{"compound": "ScZn₂Ga₂", "space_group": "I4/mmm, tetragonal", "system": "Tl-on-Ga substitution (Tl_{Ga}), substituted fraction x = 1/10", "method": "r2SCAN+SOC", "density of states within about 0.4 eV of the Fermi level [states/eV per atom]": 0.249}
{"compound": "ordered In₀.₈Ga₀.₂As", "space_group": "I4̄m2, tetragonal", "method": "PBEsol", "bulk modulus [GPa]": 58}
{"compound": "LiSrCrF₆", "space_group": "P312, trigonal", "system": "neutral Sr self-interstitial (Srᵢ), 27-site supercell", "method": "DD-RSH-CAM", "remark": "doubtful", "theoretical widest gap near the Fermi level [eV]": 8.514}
{"compound": "Ag₃VSSe₃", "space_group": "R3m, rhombohedral", "system": "P-on-S substitution (P_{S}), substituted fraction x = 1/4", "method": "HSE06", "theoretical widest gap near the Fermi level [eV]": 1.315, "theoretical gap between filled and empty levels [eV]": 0.000}
{"compound": "NiSeO₃ (nickel selenite)", "space_group": "Pnma, orthorhombic", "system": "(100) facet, t_film = 11.7 Å", "method": "r2SCAN", "remark": "not the ground state", "electron affinity [eV]": 5.35}
{"compound": "Ta5Cr", "space_group": "Cmmm", "system": "neutral Cr vacancy, 24-atom cell", "method": "r2SCAN+rVV10", "density of states within about 0.4 eV of the Fermi level [states/eV per atom]": 1.087}
{"compound": "HfZrCS", "space_group": "R3m", "system": "neutral S interstitial, 28-atom cell", "method": "r2SCAN", "density of states within about 0.4 eV of the Fermi level [states/eV per atom]": 0.197}
{"compound": "TiCu2Ge", "space_group": "P4/mmm", "system": "neutral O interstitial, 32-atom cell", "method": "LDA", "density of states within about 0.4 eV of the Fermi level [states/eV per atom]": 0.468}
{"compound": "PdAg₃", "space_group": "P6₃/mmc, hexagonal", "system": "neutral vacant Pd site (Vac_{Pd}), Pd-rich environment, 24 atoms per supercell", "method": "r2SCAN+SOC", "remark": "doubtful: it includes the strain energy of another functional's geometry", "formation energy [eV]": 1.03}
{"compound": "YAgOSe", "space_group": "R-3m", "method": "PBEsol", "theoretical band gap [eV]": 0.67}
{"compound": "NbNi₄Ag", "space_group": "F4̄3m, cubic", "method": "LDA", "volume [Å³/atom]": 11.9}
{"compound": "TiW", "space_group": "R3, rhombohedral", "method": "MS-B86bl", "remark": "doubtful: the average over energy may be far from the value at the Fermi level itself, and can even change the other way", "density of states within about 0.4 eV of the Fermi level [states/eV per atom]": 1.019}
{"compound": "Zr₅TiC₆", "space_group": "C2/m, monoclinic", "system": "(100) facet, t_film = 6.9 Å", "method": "PBEsol", "surface energy [J/m2]": 1.76}
{"compound": "Be2GeSiAs4", "space_group": "I-4", "method": "PBEsol", "formation energy [eV/atom]": -0.18}
{"compound": "CaY2Se4", "space_group": "P2/m", "system": "Te substituting for Se (5-fold site), 1 in 16", "method": "HSE06", "remark": "doubtful: it includes the strain energy of another functional's geometry", "substitution energy [eV]": 0.90}
{"compound": "YMoN₃", "space_group": "P2₁/m, monoclinic", "system": "(110) facet, t_film = 6.0 Å", "method": "PBEsol", "ionization energy [eV]": 5.52}
{"compound": "Sr₃Al₂SnGe", "space_group": "Imm2, orthorhombic", "system": "(100) facet, t_film = 10.8 Å", "method": "r2SCAN+D3(BJ)-ATM", "work function [eV]": 3.51}
{"compound": "CoPtO₃", "space_group": "Cmmm, orthorhombic", "method": "r2SCAN", "lattice constant a [Å]": 6.863, "lattice constant b [Å]": 9.797, "lattice constant c [Å]": 3.167, "density [g/cm³]": 9.421, "mean distance to the nearest neighbour [Å]": 1.936, "mean distance from Co to its 4 nearest neighbours [Å]": 1.967}
{"compound": "V2MoMn", "space_group": "Fm-3m", "system": "Ti substituting for V, 12.5% Ti", "method": "r2SCAN", "lattice constant a [Å]": 5.946, "mean distance from the doped site to its 8 nearest neighbours [Å]": 2.596, "change in volume per atom [%]": 1.305}
{"compound": "pseudolyonsite (copper(II) orthovanadate)", "system": "Ta-on-vanadium substitution (Ta_{V}), substituted fraction x = 1/4", "method": "r2SCAN+rVV10", "remark": "not the ground state", "net spin moment of the cell [μB]": 6, "largest spin moment on one atom [μB]": 0.687}
{"compound": "ordered Ga₀.₆₂₅Al₀.₃₇₅P", "space_group": "Cm, monoclinic", "system": "neutral vacant Ga site (Vac_{Ga}) (site 1 of 5), 32-site supercell", "method": "LDA", "remark": "doubtful: the moment doesn't fit the electron count, so bands are partly filled on this k-mesh", "net spin moment of the cell [μB]": 0.776, "largest spin moment on one atom [μB]": 0.156}
{"compound": "K₂Te₅", "space_group": "C2/m, monoclinic", "system": "Sb-on-Te substitution (Sb_{Te}) (4-fold site), substituted fraction x = 1/20", "method": "HSE06", "remark": "doubtful: it includes the strain energy of another functional's geometry", "substitution energy [eV]": 0.91}
{"compound": "BaAg4As2", "space_group": "P42/mnm", "system": "(001) surface, 4.3 Å film", "method": "HISS", "theoretical smallest direct gap [eV]": 1.760}
{"compound": "Ta₆GaSb", "space_group": "Pm3̄, cubic", "system": "Sc-on-Ta substitution (Sc_{Ta}), substituted fraction x = 1/24", "method": "r2SCAN", "lattice constant a [Å]": 5.235, "mean distance from the doped site to its 14 nearest neighbours [Å]": 3.084, "change in volume per atom [%]": 0.690}